{"compound": "dried amorphous SiO2 substrate with exposed, strained silicon sites and 1.4 × 10¹⁴ free OH groups per cm²", "system": "C atom (bonded to H and 2 C; C-C 1.36 to 1.44 Å; one of 2 alike) of intact adsorbed MgCp2, coverage 0.69 per nm²", "method": "HSE06 ΔSCF on r2SCAN+rVV10 geometries", "remark": "not checked against measurements; one small patch, and a learned potential made the glass; the surface is metastable, as it has a lower form; partly dissociated, with a bond stretched by over 18%; at best metastable, as a reacted form is lower", "core-level C 1s binding-energy shift (relative to C bonded to H, 2 C and Mg in gaseous MgCp2) [eV]": 0.78}
{"compound": "nitrided SiO2 on the (0001) and (000-1) faces of 4H-SiC", "system": "C atom (bonded to 4 Si at 1.83 to 1.90 Å; 2.2 Å from the defect's centre; 4.0 Å into the 4H-SiC from the interface at the Si face (0001) of 4H-SiC) at interstitial H (charge -1; 2.5 Å into the 4H-SiC from the interface at the Si face (0001) of 4H-SiC) in a stack", "method": "r2SCAN ΔSCF on HSE06 geometries", "remark": "atoms' shifts narrowly missed their lab check; one small model of the interface", "core-level C 1s binding-energy shift (relative to the same atom without the defect) [eV]": -0.74}
{"compound": "clean (110) surface of molybdenum", "system": "C atom (bonded to H and 2 C, and to Mo of the surface; C-C 1.44 to 1.46 Å, C-surface Mo 2.20 Å; one of 3 alike) of intact adsorbed PhSH, coverage 0.89 per nm²", "method": "r2SCAN ΔSCF on r2SCAN+rVV10 geometries", "remark": "not checked against measurements; at best metastable, as a reacted form is lower", "core-level C 1s binding-energy shift (relative to C bonded to H and 2 C in gaseous PhSH, a mean over 3 such atoms, after adding the adsorbate-free surface's work function) [eV]": -1.57, "initial-state part of the C 1s shift (relative to C bonded to H and 2 C in gaseous PhSH, a mean over 3 such atoms, after adding the adsorbate-free surface's work function) [eV]": 1.15, "final-state (screening) part of the C 1s shift (relative to C bonded to H and 2 C in gaseous PhSH, a mean over 3 such atoms, after adding the adsorbate-free surface's work function) [eV]": -2.72}
{"compound": "OH-terminated amorphous Al2O3 (7.2 OH nm⁻²)", "system": "C atom (in a molecule with no bond to the surface; bonded to 3 H and C; one of 2 alike) of intact adsorbed tricarbonyl(2,3-dimethylbutadiene)ruthenium, coverage 0.90 per nm²", "method": "HSE06 ΔSCF on r2SCAN+rVV10 geometries", "remark": "not checked against measurements; one small patch, and a learned potential made the glass; the surface is metastable, as it has a lower form", "core-level C 1s binding-energy shift (relative to C bonded to 3 H and C in gaseous Ru(dmbd)(CO)3) [eV]": -0.56}
{"compound": "chlorinated rutile TiO2(110), with 2.6 terminal Cl and 2.6 bridging Cl per nm²", "system": "C atom (bonded to 2 H, O and C) of intact adsorbed EtOH, coverage 0.87 per nm²", "method": "HSE06 ΔSCF on r2SCAN+rVV10 geometries", "remark": "not checked against measurements", "core-level C 1s binding-energy shift (relative to C bonded to 2 H, O and C in gaseous EtOH) [eV]": 0.29}
{"compound": "hydroxylated m-HfO2(001) at a bridging OH coverage of 7.6 nm⁻²", "system": "C atom (in C2H6HfN; bonded to 3 H and N; one of 2 alike) of the adsorbed product of the step O-H* + (O)2Hf(NMe2)2* → (O)3Hf(NMe2)* + HNMe2 (earlier: Hf(NMe2)4 binds at O-H and loses NMe2 as HNMe2, then the grafted group loses NMe2 as HNMe2 to another O-H), coverage 0.95 per nm²", "method": "r2SCAN ΔSCF on r2SCAN+rVV10 geometries", "remark": "not checked against measurements; the product may have lower forms", "core-level C 1s binding-energy shift (relative to C bonded to 3 H and N in gaseous Hf(NMe2)4, a mean over 8 such atoms) [eV]": -0.72, "initial-state part of the C 1s shift (relative to C bonded to 3 H and N in gaseous Hf(NMe2)4, a mean over 8 such atoms) [eV]": -0.04, "final-state (screening) part of the C 1s shift (relative to C bonded to 3 H and N in gaseous Hf(NMe2)4, a mean over 8 such atoms) [eV]": -0.68}
{"compound": "hydroxylated m-ZrO2(-111) at a bridging OH coverage of 4.5 nm⁻²", "system": "C atom (bonded to 3 H and Al; C-Al 1.97 Å) of intact adsorbed AlMe2Cl, coverage 0.75 per nm²", "method": "r2SCAN ΔSCF on r2SCAN+rVV10 geometries", "remark": "not checked against measurements; partly dissociated, with a bond stretched by over 18%; a bond of the surface opens", "core-level C 1s binding-energy shift (relative to C bonded to 3 H and Al in gaseous AlMe2Cl) [eV]": -2.11, "initial-state part of the C 1s shift (relative to C bonded to 3 H and Al in gaseous AlMe2Cl) [eV]": -0.91, "final-state (screening) part of the C 1s shift (relative to C bonded to 3 H and Al in gaseous AlMe2Cl) [eV]": -1.20}
{"compound": "(2×2) phase of fcc-site O on Ir(111) at 1/4 ML coverage", "system": "C atom (in C10H28N5Ta; bonded to N, and to 3 Ir of the surface) of reacted Ta(NMe2)5 (split into C10H28N5Ta (on Ir and O) and 2 × H (on Ir)), coverage 0.98 per nm²", "method": "r2SCAN ΔSCF on r2SCAN+rVV10 geometries", "remark": "not checked against measurements; other products may be lower", "core-level C 1s binding-energy shift (relative to C bonded to 3 H and N in gaseous Ta(NMe2)5, after adding the adsorbate-free surface's work function) [eV]": -0.26}
{"compound": "bare Si(100), with buckled dimers (p(2×2))", "system": "C atom (bonded to 3 H and C; one of 4 alike) of intact adsorbed Zr(NEtMe)4, coverage 0.42 per nm²", "method": "PBEsol ΔSCF on r2SCAN+rVV10 geometries", "remark": "not checked against measurements; partly dissociated, with a bond stretched by over 18%", "core-level C 1s binding-energy shift (relative to C bonded to 3 H and C in gaseous Zr(NEtMe)4) [eV]": 0.18}
{"compound": "Ru(0001) slab with H adatoms in threefold fcc sites at full monolayer coverage", "system": "C atom (in a molecule with no bond to the surface; bonded to H, O and C) of intact adsorbed benzaldehyde, coverage 0.99 per nm²", "method": "r2SCAN ΔSCF on r2SCAN+rVV10 geometries", "remark": "not checked against measurements; a charge-transfer final state, so the main line may lie higher", "core-level C 1s binding-energy shift (relative to C bonded to H, O and C in gaseous benzaldehyde, after adding the adsorbate-free surface's work function) [eV]": -2.32, "final-state (screening) part of the C 1s shift (relative to C bonded to H, O and C in gaseous benzaldehyde, after adding the adsorbate-free surface's work function) [eV]": -2.67}
{"compound": "β-Si3N4(0001) surface with 6.0 NH2 and 6.0 NH groups per nm²", "system": "C atom (in a molecule with no bond to the surface; bonded to N and 3 C; one of 2 alike) of intact adsorbed W(NtBu)2(NMe2)2, coverage 0.67 per nm²", "method": "HSE06 ΔSCF on r2SCAN+rVV10 geometries", "remark": "not checked against measurements", "core-level C 1s binding-energy shift (relative to C bonded to N and 3 C in gaseous W(NtBu)2(NMe2)2) [eV]": -0.78}
{"compound": "clean (0001) surface of cobalt", "system": "C atom (bonded to O, and to 3 Co of the surface) of intact adsorbed CO, coverage 1.19 per nm²", "method": "RPBE ΔSCF on r2SCAN+rVV10 geometries", "remark": "not checked against measurements", "core-level C 1s binding-energy shift (relative to C bonded to O in gaseous CO, after adding the adsorbate-free surface's work function) [eV]": -6.21}
{"compound": "clean (10-10)-oriented GaN surface", "system": "C atom (bonded to 3 H and Si; one of 3 alike) of intact adsorbed SiMe3(NMe2), coverage 1.01 per nm²", "method": "r2SCAN ΔSCF on r2SCAN+rVV10 geometries", "remark": "not checked against measurements; at best metastable, as a reacted form is lower", "core-level C 1s binding-energy shift (relative to C bonded to 3 H and Si in gaseous SiMe3(NMe2)) [eV]": -0.33, "initial-state part of the C 1s shift (relative to C bonded to 3 H and Si in gaseous SiMe3(NMe2)) [eV]": 0.90, "final-state (screening) part of the C 1s shift (relative to C bonded to 3 H and Si in gaseous SiMe3(NMe2)) [eV]": -1.23}